First-principles data

r2SCAN with HSE06 band edges predicts that a C_Sb center in FMgSbSr in P4/nmm, no. 129 (growth conditions giving the lowest defect formation energy) has a ΔH_f (E_F = E_VBM + E_g/2) of 2.14 eV.
r2SCAN with HSE06 band edges gives a Hᵢ center in spurrite (CCa₅O₁₁Si₂) (growth conditions giving the lowest defect formation energy) (remark: further charges may be stable) a ΔH_f (E_F = E_VBM + E_g/2) of 1.24 eV.
r2SCAN+rVV10 with HSE06 band edges predicts that interstitial Bi in La3Au3Bi4 in I-43d (in the growth that favours it most) has a ΔH_f (E_F = E_VBM + E_g/2) of 3.06 eV.
r2SCAN+rVV10 with HSE06 band edges predicts that interstitial H in Sr2Ge2Se5 in P21/c (in the growth that favours it most) (remark: further charges may be stable) has a ΔH_f (E_F = E_VBM + E_g/2) of 1.27 eV.
r2SCAN with HSE06 band edges gives a F_O center in calcium scandate in Fd-3m, no. 227 (growth conditions giving the lowest defect formation energy) (remark: further charges may be stable) a ΔH_f (E_F = E_VBM + E_g/2) of -1.26 eV.
r2SCAN with HSE06 band edges gives Sb on Ge's site in Ag2SnGeS4 in Pmn21 (in the growth that favours it most) a ΔH_f (E_F = E_VBM + E_g/2) of 1.14 eV.
r2SCAN with HSE06 band edges gives a Ba_K center in potassium gallium hydride in Pnma, no. 62 (equilibrated with the crystal's decomposition phases) a ΔH_f (E_F = E_VBM + E_g/2) of -0.37 eV.
r2SCAN+rVV10 with HSE06 band edges predicts that an O_I center in thulium oxyiodide in P4/nmm, no. 129 (growth conditions giving the lowest defect formation energy) has a ΔH_f (E_F = E_VBM + E_g/2) of 2.36 eV.